Calculated properties

With LDA, we obtain for HfTiSn2S8 (space group C2/m) (remark: doubtful: it includes the strain energy of another functional's geometry) an energy of mixing from TiSnS4 and HfSnS4 in the Imma structure of 2.919 meV/atom.